Relaxed structures from a DFT study of interstitial Mg at the threading edge (a-type) dislocation in AlN (P63mc)

They can include metastable forms and reference structures, such as a clean host or a free molecule. Learned potentials proposed many of the starting structures, and made any amorphous part.

The defect in the dipole's cell (Al340MgN340, charge -1, net moment 1 μB), relaxed in r2SCAN:
681
Lattice="26.4386 0 -0.0002 1.6211 26.9622 -0.0001 0 0 9.9566" pbc="T T T"
Al 16.389 16.679 0
Al 13.453 16.864 -0.001
Al 17.988 19.335 0.013
Al 15.027 19.522 0.004
Al 12.013 19.638 -0.001
Al 19.936 21.837 0.021
Al 16.8 22.133 -0.001
Al 13.67 22.277 0
Al 18.749 24.619 0.001
N 8.977 9.059 1.826
N 25.098 16.384 1.843
N 23.609 18.906 1.766
N 20.843 19.059 1.848
N 24.532 21.927 1.784
N 27.608 22.122 1.849
N 22.189 0.134 1.9
N 18.915 0.157 1.908
N 25.518 0.29 1.893
N 15.579 0.365 1.909
N 2.399 0.466 1.893
N 5.703 0.628 1.899
N 12.259 0.575 1.907
N 8.979 0.686 1.904
N 20.565 2.806 1.899
N 23.799 2.83 1.897
N 17.325 2.884 1.905
N 0.645 2.959 1.896
N 3.963 3.133 1.898
N 14.02 3.071 1.907
N 7.319 3.329 1.904
N 10.665 3.302 1.907
N 19.007 5.509 1.899
N 22.179 5.478 1.896
N 25.366 5.529 1.896
N 15.806 5.623 1.906
N 2.16 5.665 1.9
N 12.524 5.843 1.914
N 5.461 5.884 1.909
N 8.974 6.254 1.938
N 20.653 8.187 1.889
N 23.713 8.19 1.887
N 17.613 8.274 1.892
N 26.766 8.285 1.886
N 14.623 8.449 1.889
N 3.33 8.474 1.882
N 11.746 8.729 1.865
N 6.202 8.765 1.859
N 22.183 10.891 1.879
N 25.166 10.949 1.877
N 19.203 10.953 1.884
N 1.678 11.123 1.877
N 16.263 11.123 1.887
N 4.58 11.377 1.873
N 13.362 11.357 1.881
N 7.479 11.619 1.861
N 10.473 11.609 1.864
N 20.706 13.619 1.874
N 23.66 13.607 1.866
N 17.788 13.799 1.885
N 26.59 13.772 1.868
N 3.052 14.025 1.874
N 14.882 14.022 1.886
N 5.981 14.232 1.872
N 11.962 14.227 1.879
N 8.973 14.301 1.874
N 22.186 16.251 1.856
N 19.291 16.452 1.88
N 1.535 16.685 1.867
N 16.392 16.695 1.89
N 4.476 16.877 1.872
N 13.458 16.88 1.886
N 7.465 16.977 1.877
N 10.473 16.978 1.882
N 26.397 19.343 1.855
N 17.969 19.357 1.896
N 2.915 19.523 1.866
N 15.015 19.537 1.892
N 5.925 19.636 1.877
N 12.007 19.646 1.889
N 8.967 19.679 1.884
N 19.879 21.948 1.888
N 16.768 22.142 1.893
N 4.271 22.248 1.876
N 7.401 22.331 1.886
N 10.532 22.344 1.892
N 13.655 22.278 1.897
N 22.185 24.345 1.912
N 18.722 24.633 1.914
N 25.612 24.587 1.885
N 2.489 24.778 1.883
N 15.42 24.839 1.906
N 5.744 24.919 1.89
N 8.969 24.994 1.896
N 12.182 24.968 1.901
Al 25.101 18.13 2.449
Al 23.625 20.543 2.435
Al 23.993 23.65 2.447
Al 22.179 1.947 2.476
Al 18.934 1.971 2.48
Al 25.467 2.079 2.475
Al 15.637 2.155 2.485
Al 2.339 2.251 2.477
Al 5.67 2.426 2.479
Al 12.309 2.373 2.485
Al 8.988 2.494 2.482
Al 20.585 4.606 2.482
Al 23.779 4.629 2.479
Al 0.572 4.747 2.481
Al 17.385 4.683 2.485
Al 3.851 4.915 2.484
Al 14.128 4.859 2.489
Al 7.221 5.118 2.502
Al 10.783 5.085 2.511
Al 19.103 7.307 2.487
Al 22.182 7.275 2.484
Al 25.269 7.325 2.483
Al 16.051 7.418 2.491
Al 1.9 7.452 2.486
Al 4.899 7.642 2.489
Al 13.057 7.61 2.493
Al 7.714 7.944 2.497
Al 10.223 7.919 2.497
Al 20.675 9.981 2.485
Al 23.689 9.982 2.482
Al 17.683 10.072 2.488
Al 26.692 10.079 2.481
Al 3.212 10.268 2.481
Al 14.735 10.251 2.487
Al 6.11 10.534 2.479
Al 11.835 10.508 2.482
Al 8.974 10.756 2.479
Al 19.202 12.742 2.486
Al 22.178 12.674 2.479
Al 25.163 12.733 2.475
Al 1.669 12.915 2.475
Al 16.273 12.924 2.487
Al 13.364 13.149 2.485
Al 4.577 13.162 2.477
Al 7.493 13.367 2.482
Al 10.453 13.36 2.485
Al 20.687 15.393 2.482
Al 23.666 15.374 2.468
Al 17.781 15.595 2.49
Al 26.606 15.551 2.467
Al 3.061 15.817 2.472
Al 14.877 15.819 2.488
Al 5.995 16.004 2.479
Al 11.945 16.002 2.487
Al 8.972 16.069 2.484
Al 22.159 17.995 2.464
Al 19.339 18.245 2.493
Al 1.497 18.479 2.461
Al 16.445 18.495 2.493
Al 4.449 18.66 2.472
Al 13.488 18.667 2.489
Al 7.458 18.756 2.479
Al 10.482 18.758 2.484
Al 18.253 21.145 2.485
Al 26.187 21.134 2.45
Al 2.759 21.304 2.46
Al 15.179 21.321 2.488
Al 5.858 21.42 2.471
Al 12.079 21.431 2.483
Al 8.971 21.464 2.478
Al 20.315 23.643 2.486
Al 17.012 23.908 2.486
Al 27.332 23.886 2.452
Al 4.153 24.029 2.464
Al 7.373 24.118 2.473
Al 10.57 24.132 2.479
Al 13.771 24.061 2.482
Al 22.167 26.202 2.471
Al 18.819 26.409 2.487
Al 25.512 26.37 2.468
Al 2.401 26.555 2.469
Al 15.498 26.624 2.484
Al 5.704 26.708 2.472
Al 8.972 26.79 2.477
Al 12.22 26.763 2.481
Mg 21.045 20.731 2.986
N 23.137 20.688 4.127
N 10.255 7.832 4.35
N 7.683 7.851 4.348
N 8.973 10.726 4.335
N 23.663 15.37 4.346
N 22.106 18.002 4.331
N 25.042 18.17 4.32
N 1.482 18.461 4.349
N 18.93 1.996 4.393
N 22.182 1.968 4.388
N 25.469 2.104 4.384
N 15.635 2.181 4.396
N 2.339 2.278 4.386
N 12.302 2.402 4.399
N 5.672 2.453 4.393
N 8.986 2.518 4.396
N 20.587 4.618 4.386
N 23.781 4.643 4.384
N 17.386 4.698 4.391
N 0.569 4.765 4.383
N 3.845 4.937 4.389
N 14.13 4.879 4.396
N 7.23 5.147 4.398
N 10.758 5.122 4.402
N 19.109 7.303 4.38
N 22.183 7.274 4.377
N 25.265 7.324 4.375
N 1.885 7.446 4.372
N 16.064 7.408 4.38
N 4.865 7.618 4.366
N 13.087 7.584 4.373
N 20.674 9.968 4.373
N 23.692 9.973 4.37
N 17.677 10.053 4.376
N 26.696 10.068 4.368
N 3.216 10.249 4.368
N 14.728 10.226 4.376
N 6.113 10.505 4.358
N 11.829 10.478 4.364
N 19.189 12.717 4.372
N 22.179 12.658 4.364
N 25.171 12.721 4.361
N 1.681 12.899 4.364
N 16.254 12.895 4.377
N 4.591 13.14 4.363
N 13.346 13.123 4.372
N 7.499 13.345 4.356
N 10.442 13.338 4.359
N 20.672 15.364 4.36
N 26.606 15.548 4.352
N 17.756 15.558 4.377
N 3.071 15.797 4.36
N 14.855 15.791 4.377
N 6.002 15.989 4.363
N 11.931 15.983 4.371
N 8.968 16.055 4.366
N 19.281 18.192 4.377
N 16.413 18.466 4.38
N 4.444 18.65 4.363
N 7.454 18.749 4.37
N 10.474 18.75 4.375
N 13.471 18.652 4.38
N 18.2 21.125 4.386
N 26.054 21.112 4.356
N 2.721 21.302 4.367
N 15.161 21.321 4.392
N 5.845 21.423 4.374
N 12.071 21.432 4.385
N 8.964 21.467 4.38
N 20.377 23.632 4.408
N 23.968 23.666 4.368
N 17.014 23.931 4.404
N 27.316 23.89 4.369
N 4.146 24.043 4.376
N 7.37 24.133 4.382
N 10.567 24.146 4.387
N 13.768 24.079 4.394
N 22.162 26.233 4.394
N 18.824 26.426 4.401
N 25.51 26.394 4.383
N 2.4 26.58 4.381
N 5.704 26.732 4.385
N 15.493 26.654 4.398
N 8.971 26.811 4.389
N 12.216 26.786 4.394
Al 12.537 5.849 4.949
Al 5.446 5.892 4.943
Al 8.977 6.308 4.867
Al 8.976 9.001 4.949
Al 23.492 19.018 4.909
Al 26.361 19.312 4.941
Al 24.307 21.872 4.917
Al 25.583 24.592 4.948
Al 18.904 0.177 4.967
Al 22.183 0.153 4.959
Al 25.511 0.311 4.96
Al 15.585 0.376 4.974
Al 2.395 0.49 4.963
Al 5.703 0.648 4.965
Al 12.263 0.593 4.971
Al 8.981 0.701 4.967
Al 20.563 2.819 4.966
Al 23.798 2.848 4.963
Al 17.323 2.901 4.969
Al 0.642 2.982 4.963
Al 14.023 3.09 4.969
Al 3.96 3.157 4.963
Al 10.667 3.326 4.961
Al 7.319 3.352 4.959
Al 19.011 5.516 4.968
Al 22.179 5.486 4.966
Al 25.361 5.541 4.963
Al 15.817 5.631 4.966
Al 2.148 5.677 4.96
Al 20.654 8.185 4.971
Al 23.711 8.19 4.968
Al 17.616 8.267 4.974
Al 26.761 8.283 4.967
Al 14.63 8.434 4.974
Al 3.321 8.461 4.968
Al 6.206 8.729 4.961
Al 11.743 8.695 4.964
Al 19.197 10.943 4.975
Al 22.181 10.886 4.971
Al 25.168 10.944 4.968
Al 1.684 11.111 4.967
Al 16.254 11.106 4.976
Al 13.351 11.336 4.973
Al 4.592 11.355 4.966
Al 7.49 11.59 4.967
Al 10.462 11.581 4.969
Al 20.697 13.612 4.974
Al 23.656 13.611 4.965
Al 17.774 13.781 4.978
Al 26.593 13.768 4.963
Al 3.066 14.005 4.963
Al 14.868 14.002 4.975
Al 5.993 14.213 4.967
Al 11.95 14.207 4.973
Al 8.974 14.285 4.969
Al 22.159 16.274 4.959
Al 19.277 16.441 4.986
Al 25.074 16.406 4.954
Al 1.538 16.665 4.956
Al 16.385 16.676 4.979
Al 4.481 16.861 4.965
Al 13.451 16.864 4.977
Al 7.468 16.966 4.969
Al 10.471 16.966 4.973
Al 17.963 19.339 4.98
Al 2.894 19.507 4.96
Al 15.016 19.525 4.984
Al 5.918 19.63 4.967
Al 12.008 19.639 4.978
Al 8.966 19.675 4.972
Al 16.781 22.135 4.999
Al 27.529 22.105 4.96
Al 4.246 22.25 4.962
Al 7.395 22.336 4.968
Al 10.533 22.347 4.974
Al 13.661 22.279 4.981
Al 22.135 24.378 4.957
Al 18.754 24.604 4.99
Al 2.472 24.79 4.957
Al 5.74 24.934 4.963
Al 15.432 24.85 4.979
Al 8.97 25.007 4.968
Al 12.187 24.98 4.973
Al 20.754 19.124 5.087
Al 19.912 21.771 5.115
N 11.746 8.73 6.843
N 6.202 8.764 6.837
N 8.977 9.059 6.804
N 7.479 11.619 6.84
N 10.473 11.609 6.843
N 23.66 13.61 6.843
N 26.585 13.783 6.847
N 22.186 16.244 6.822
N 25.08 16.415 6.829
N 1.533 16.685 6.845
N 23.558 19.007 6.771
N 26.383 19.329 6.82
N 2.9 19.518 6.844
N 24.244 21.838 6.823
N 27.509 22.088 6.85
N 22.186 0.133 6.878
N 18.913 0.166 6.886
N 25.51 0.279 6.872
N 15.578 0.368 6.888
N 2.394 0.46 6.872
N 5.701 0.626 6.877
N 12.26 0.574 6.885
N 8.978 0.684 6.883
N 20.565 2.808 6.878
N 23.798 2.828 6.875
N 17.324 2.886 6.884
N 0.643 2.955 6.875
N 3.961 3.13 6.877
N 14.019 3.072 6.885
N 7.318 3.328 6.883
N 10.665 3.302 6.886
N 19.007 5.509 6.878
N 22.18 5.478 6.874
N 25.366 5.528 6.874
N 15.806 5.624 6.884
N 2.159 5.663 6.878
N 12.523 5.844 6.892
N 5.46 5.883 6.887
N 8.974 6.254 6.916
N 20.653 8.188 6.868
N 23.713 8.191 6.865
N 17.613 8.275 6.87
N 26.766 8.286 6.864
N 14.623 8.45 6.868
N 3.329 8.474 6.86
N 22.183 10.892 6.858
N 19.204 10.954 6.863
N 25.166 10.951 6.855
N 1.676 11.127 6.856
N 16.263 11.125 6.866
N 4.58 11.377 6.852
N 13.362 11.358 6.859
N 20.706 13.621 6.853
N 17.79 13.804 6.865
N 3.052 14.026 6.852
N 14.882 14.022 6.864
N 5.98 14.233 6.851
N 11.962 14.227 6.857
N 8.973 14.301 6.852
N 19.298 16.471 6.868
N 16.393 16.696 6.867
N 4.474 16.877 6.851
N 13.458 16.88 6.864
N 7.464 16.977 6.856
N 10.473 16.978 6.86
N 20.883 19.118 6.913
N 17.978 19.357 6.866
N 15.019 19.534 6.872
N 5.919 19.635 6.855
N 12.008 19.645 6.868
N 8.965 19.679 6.862
N 19.882 21.957 6.924
N 16.787 22.127 6.893
N 4.242 22.24 6.858
N 7.393 22.329 6.866
N 10.53 22.342 6.872
N 13.66 22.275 6.878
N 22.165 24.364 6.888
N 18.728 24.642 6.898
N 25.582 24.554 6.862
N 2.471 24.761 6.863
N 15.425 24.835 6.886
N 5.738 24.914 6.869
N 8.967 24.992 6.875
N 12.183 24.966 6.88
Al 23.665 15.378 7.445
Al 26.593 15.57 7.443
Al 22.159 17.981 7.434
Al 25.046 18.192 7.415
Al 1.475 18.48 7.439
Al 4.44 18.661 7.449
Al 25.994 21.087 7.405
Al 2.706 21.296 7.434
Al 5.842 21.418 7.448
Al 23.933 23.629 7.424
Al 27.304 23.864 7.434
Al 4.142 24.022 7.443
Al 22.158 26.207 7.449
Al 25.5 26.351 7.443
Al 2.394 26.544 7.446
Al 22.179 1.946 7.454
Al 18.934 1.975 7.458
Al 25.464 2.072 7.453
Al 2.336 2.246 7.455
Al 15.636 2.157 7.463
Al 5.669 2.424 7.457
Al 12.31 2.372 7.463
Al 8.988 2.494 7.46
Al 20.585 4.607 7.46
Al 23.78 4.628 7.458
Al 0.571 4.744 7.459
Al 17.384 4.685 7.463
Al 3.85 4.913 7.462
Al 14.127 4.86 7.467
Al 7.22 5.117 7.48
Al 10.783 5.085 7.489
Al 19.104 7.307 7.465
Al 22.182 7.275 7.462
Al 25.269 7.325 7.461
Al 16.051 7.419 7.469
Al 1.899 7.452 7.464
Al 4.898 7.642 7.467
Al 13.057 7.61 7.471
Al 7.714 7.943 7.476
Al 10.223 7.919 7.475
Al 20.675 9.981 7.463
Al 23.69 9.983 7.459
Al 17.683 10.073 7.466
Al 26.691 10.081 7.459
Al 3.21 10.269 7.459
Al 14.736 10.252 7.465
Al 6.11 10.534 7.457
Al 11.835 10.508 7.46
Al 8.974 10.756 7.457
Al 19.202 12.743 7.464
Al 22.179 12.676 7.456
Al 25.163 12.735 7.453
Al 1.666 12.921 7.453
Al 16.274 12.927 7.465
Al 13.364 13.149 7.463
Al 4.576 13.162 7.455
Al 7.492 13.367 7.461
Al 10.453 13.36 7.463
Al 20.688 15.396 7.458
Al 17.787 15.607 7.467
Al 3.057 15.818 7.45
Al 14.879 15.82 7.466
Al 5.993 16.005 7.457
Al 11.946 16.002 7.465
Al 8.971 16.07 7.462
Al 19.372 18.29 7.479
Al 16.459 18.497 7.468
Al 13.491 18.667 7.466
Al 7.454 18.757 7.457
Al 10.482 18.758 7.462
Al 22.943 20.592 7.49
Al 18.334 21.129 7.472
Al 15.192 21.317 7.465
Al 12.081 21.43 7.462
Al 8.967 21.463 7.456
Al 20.334 23.614 7.468
Al 17.029 23.899 7.459
Al 7.37 24.117 7.452
Al 10.57 24.131 7.457
Al 13.775 24.059 7.46
Al 18.82 26.411 7.462
Al 15.501 26.621 7.461
Al 5.701 26.704 7.45
Al 8.971 26.788 7.455
Al 12.22 26.761 7.459
N 4.865 7.618 9.344
N 10.255 7.832 9.328
N 7.683 7.851 9.326
N 23.693 9.972 9.348
N 26.697 10.066 9.346
N 3.217 10.249 9.345
N 6.114 10.505 9.336
N 11.829 10.478 9.342
N 8.973 10.726 9.313
N 19.19 12.717 9.35
N 22.18 12.656 9.342
N 25.174 12.717 9.338
N 1.684 12.897 9.341
N 4.591 13.139 9.341
N 7.5 13.345 9.334
N 10.443 13.338 9.338
N 20.678 15.361 9.339
N 23.671 15.359 9.325
N 26.614 15.544 9.327
N 3.073 15.796 9.339
N 6.003 15.989 9.341
N 11.933 15.984 9.349
N 8.969 16.055 9.344
N 22.147 17.959 9.3
N 25.065 18.161 9.289
N 1.486 18.462 9.332
N 4.447 18.65 9.341
N 7.456 18.749 9.348
N 23.052 20.677 9.313
N 26.05 21.101 9.308
N 2.722 21.3 9.338
N 23.965 23.67 9.348
N 27.312 23.893 9.348
N 18.931 1.997 9.372
N 22.183 1.969 9.366
N 25.469 2.104 9.361
N 15.635 2.182 9.375
N 2.339 2.278 9.363
N 12.302 2.402 9.377
N 5.672 2.452 9.371
N 8.986 2.518 9.375
N 20.587 4.619 9.365
N 23.781 4.643 9.362
N 17.386 4.699 9.369
N 0.569 4.765 9.361
N 3.845 4.936 9.367
N 14.13 4.88 9.374
N 7.23 5.147 9.376
N 10.758 5.122 9.38
N 19.108 7.303 9.358
N 22.183 7.274 9.356
N 25.265 7.324 9.353
N 1.885 7.445 9.35
N 16.064 7.408 9.358
N 13.087 7.584 9.351
N 20.674 9.968 9.351
N 17.677 10.054 9.354
N 14.728 10.228 9.354
N 16.256 12.898 9.355
N 13.347 13.123 9.351
N 17.764 15.568 9.354
N 14.859 15.794 9.356
N 19.314 18.214 9.355
N 16.435 18.471 9.361
N 10.477 18.75 9.353
N 13.479 18.652 9.358
N 18.259 21.118 9.38
N 15.178 21.317 9.37
N 5.846 21.422 9.35
N 12.077 21.432 9.364
N 8.966 21.467 9.357
N 20.385 23.645 9.402
N 17.022 23.93 9.38
N 4.145 24.043 9.354
N 7.371 24.133 9.36
N 10.568 24.145 9.365
N 13.771 24.077 9.372
N 22.162 26.234 9.376
N 18.825 26.433 9.379
N 25.509 26.394 9.356
N 2.399 26.579 9.357
N 5.704 26.732 9.363
N 15.495 26.653 9.376
N 8.972 26.811 9.367
N 12.217 26.785 9.372
Al 8.977 6.308 9.845
Al 24.341 21.864 9.847
Al 18.907 0.179 9.945
Al 22.185 0.154 9.936
Al 25.511 0.311 9.936
Al 2.395 0.49 9.94
Al 5.704 0.648 9.942
Al 12.264 0.592 9.949
Al 8.981 0.701 9.945
Al 20.564 2.82 9.944
Al 23.798 2.848 9.941
Al 17.324 2.902 9.947
Al 0.642 2.982 9.94
Al 14.023 3.091 9.947
Al 3.96 3.157 9.94
Al 10.667 3.326 9.939
Al 7.319 3.351 9.937
Al 19.011 5.516 9.946
Al 22.179 5.486 9.945
Al 25.361 5.54 9.941
Al 15.817 5.631 9.944
Al 2.148 5.676 9.937
Al 12.537 5.849 9.928
Al 5.446 5.892 9.921
Al 20.654 8.185 9.949
Al 23.711 8.189 9.947
Al 26.761 8.282 9.946
Al 3.322 8.461 9.946
Al 6.206 8.729 9.939
Al 11.744 8.696 9.943
Al 8.976 9.001 9.927
Al 22.181 10.885 9.949
Al 25.17 10.942 9.946
Al 1.685 11.11 9.944
Al 4.592 11.355 9.944
Al 7.49 11.59 9.945
Al 10.462 11.581 9.947
Al 23.66 13.603 9.944
Al 26.596 13.765 9.939
Al 3.066 14.005 9.941
Al 5.994 14.213 9.945
Al 8.974 14.285 9.947
Al 22.17 16.253 9.947
Al 25.083 16.4 9.92
Al 1.54 16.665 9.932
Al 4.483 16.861 9.942
Al 7.469 16.966 9.947
Al 23.522 18.991 9.87
Al 20.833 19.114 9.95
Al 26.365 19.318 9.909
Al 2.898 19.509 9.934
Al 5.921 19.63 9.944
Al 8.969 19.675 9.95
Al 27.53 22.101 9.904
Al 4.248 22.249 9.935
Al 7.397 22.336 9.944
Al 22.155 24.377 9.938
Al 25.584 24.595 9.927
Al 2.473 24.791 9.934
Al 5.74 24.935 9.941
Al 8.971 25.006 9.946
Al 15.585 0.379 9.952
Al 17.616 8.268 9.952
Al 14.63 8.435 9.952
Al 19.197 10.943 9.953
Al 16.255 11.108 9.953
Al 13.352 11.336 9.951
Al 20.698 13.609 9.952
Al 17.777 13.786 9.954
Al 14.869 14.003 9.953
Al 11.95 14.207 9.952
Al 19.289 16.448 9.954
Al 10.472 16.966 9.952
Al 10.537 22.347 9.951
Al 15.435 24.849 9.954
Al 12.189 24.978 9.95
